DFT results

CsKAgSb (Ama2); PET-OMat-S (machine-learned potential); formation energy per atom -0.39 eV per atom
Ta2Nb2Cr3 (P3m1); DFT (PBEsol); formation energy per atom 0.00 eV per atom